initially bare W(110), after adding 14.2 F per nm², one impact of a neutral 15 eV Ar atom, incident along the normal, on a line that passes 1.68 Å from F 1.6 Å above the top and 1.37 Å from F 1.3 Å above the top, slab at 0 K, depths below the host's highest atom, negative above it by r2SCAN molecular dynamics (remark: one trajectory, not a mean) => substrate kinetic energy Ek at 296.2 fs 4.18 eV
Si(100)-2×1 fully covered by Br-Si-Si-Br dimers, one impact of a neutral 5 eV Cl atom, 0° incidence, line of flight 0.93 Å from Br located 2.1 Å above the top and 0.70 Å from Si located at the top, surface temperature 0 K, depths relative to the host's highest atom, below positive by r2SCAN molecular dynamics (remark: one trajectory, not a mean) => substrate kinetic energy Ek at 75.3 fs 2.63 eV, substrate kinetic energy Ek at 93.8 fs 2.39 eV, substrate kinetic energy Ek at 133.1 fs 1.85 eV, substrate kinetic energy Ek at 174.6 fs 1.32 eV, substrate kinetic energy Ek at 195.1 fs 0.94 eV, substrate kinetic energy Ek at 237 fs 0.91 eV
non-crystalline SiO2 with Si-CH3 groups at 4.1 per nm², one impact of a neutral 25 eV H atom, perpendicular incidence, path missing H (1.2 Å above the top) by 0.98 Å and H (1.4 Å above the top) by 1.54 Å, slab temperature 0 K, depth origin at the host's highest atom, increasing downward by r2SCAN molecular dynamics (remark: one trajectory, not a mean; a learned potential made the glass) => substrate kinetic energy Ek at 5.7 fs 0.04 eV, substrate kinetic energy Ek at 6.6 fs 0.06 eV, substrate kinetic energy Ek at 11.2 fs 0.08 eV, substrate kinetic energy Ek at 15.9 fs 0.11 eV, substrate kinetic energy Ek at 17.5 fs 0.30 eV, substrate kinetic energy Ek at 19.3 fs 0.92 eV
clean β-Si3N4 (0001) surface after reconstruction, one impact of a neutral 25 eV Cl atom, normal incidence, aim offset 0.1 Å from the highest Si atom, miss distances 0.10 Å from Si 0.6 Å under the top and 1.66 Å from N at the top, slab 0 K, depth below the host's highest atom, negative above by r2SCAN molecular dynamics (remark: one trajectory, not a mean) => substrate kinetic energy Ek at 63.7 fs 4.67 eV, substrate kinetic energy Ek at 96.8 fs 6.68 eV, substrate kinetic energy Ek at 173 fs 7.43 eV, substrate kinetic energy Ek at 200.7 fs 7.91 eV, substrate kinetic energy Ek at 225.7 fs 7.89 eV, substrate kinetic energy Ek at 295.9 fs 5.95 eV